Computed values

When CaHNbO₄ in Pc is calculated with r2SCAN (remark: without LO-TO splitting), the highest phonon wavenumber at q = 0 (without LO–TO splitting) is 3386 1/cm.

When KTaOCl4 in C2/m is calculated with r2SCAN, the density is 3.63 g cm⁻³, the decomposition energy ΔE_d (compound minus competing phases) is 3 meV atom⁻¹ and the E_coh per atom is 4.53 eV/atom.

When NbSeCl in P63mc is calculated with r2SCAN+D4, the volume is 21.2 Å3/atom.

We ran r2SCAN on Cs₂Ni₃Se₄ in Fmmm and found that its density is 5.14 g cm⁻³, its decomposition energy ΔE_d (compound minus competing phases) is -61 meV atom⁻¹ and its E_coh per atom is 3.61 eV/atom.

When Li2BaTiTe4 in I-42m is calculated with HSE06, the calculated E_g is 1.68 eV.

When BBrH₄In₂ in R3m is calculated with r2SCAN, the enthalpy of formation is -0.17 eV/atom.

When Cs₄O₆Rb₂ in Immm is calculated with r2SCAN, the net magnetic moment μ is 0.00 Bohr magnetons per atom.

We ran r2SCAN+rVV10 on ordered GeI₀.₅Cl₁.₅ in Pm and found that its net magnetic moment μ is 0.00 Bohr magnetons per atom.